DFT results

compound & system & method & remark & result \\
\hline
gas-phase reaction ReO3(OEt) → ReO3 + OEt & - & PBE0-D3(BJ) & not checked against measurements & bond dissociation enthalpy at 298 K 393.2 kJ/mol; reaction entropy at 298 K and 1 bar 182 J/(mol K) \\
the gas-phase reaction Ca(Me-amd)2 → Ca(Me-amd) + Me-amd & Me-amd: N,N'-dimethylacetamidinato & PBE0-D3(BJ) & not checked against measurements & bond dissociation enthalpy at 298 K 402.9 kJ/mol; reaction entropy at 298 K and 1 bar 192 J/(mol K) \\
the gas-phase reaction ZnMe(OSiH3) → ZnMe + OSiH3 & - & ωB97M(2)//PBE0-D3(BJ) & not checked against measurements & bond dissociation enthalpy at 298 K 462.7 kJ/mol \\
the gas-phase reaction La(iBu)3 → La(iBu)2 + iBu & - & r2SCAN-D4//PBE0-D3(BJ) & not checked against measurements & bond dissociation enthalpy at 298 K 258.1 kJ/mol \\
gas-phase reaction Zn(NH2)2 → Zn(NH2) + NH2 & - & r2SCAN-D4//PBE0-D3(BJ) & not checked against measurements & bond dissociation enthalpy at 298 K 338.0 kJ/mol \\
the gas-phase reaction SiCl4(OH2) → SiCl4 + H2O & - & PBE0-D3(BJ) & not checked against measurements; a ligand is only loosely held & bond dissociation enthalpy at 298 K 3.4 kJ/mol; reaction entropy at 298 K and 1 bar 76 J/(mol K) \\
gas-phase reaction YCl2(NHtBu) → YCl2 + NHtBu & - & ωB97M(2)//PBE0-D3(BJ) & not checked against measurements & bond dissociation enthalpy at 298 K 396.7 kJ/mol \\
gas-phase reaction ZrCp2Et2 → ZrCp2Et + Et & - & CCSD(T)//PBE0-D3(BJ) & not checked against measurements & bond dissociation enthalpy at 298 K 226.4 kJ/mol \\
gas-phase reaction Ni(C2H4)(CO)3 → Ni(CO)3 + C2H4 & - & PBE0-D3(BJ) & this method missed its lab check & bond dissociation enthalpy at 298 K 69.2 kJ/mol; reaction entropy at 298 K and 1 bar 146 J/(mol K) \\
gas-phase reaction BEtCl2 → BCl2 + Et & - & CCSD(T)//PBE0-D3(BJ) & not checked against measurements & bond dissociation enthalpy at 298 K 426.7 kJ/mol \\
gas-phase reaction Bi(CF3)Cl2 → BiCl2 + CF3 & - & CCSD(T)//PBE0-D3(BJ) & not checked against measurements & bond dissociation enthalpy at 298 K 186.6 kJ/mol \\
gas-phase reaction Li(OMe) → Li + OMe & - & r2SCAN-D4//PBE0-D3(BJ) & not checked against measurements & bond dissociation enthalpy at 298 K 347.2 kJ/mol \\